[GFN1-xTB (tight binding)] SnSi3 [R3m], -1.5% uniaxial strain along [0001]: mean atomic volume = 24 A^3/atom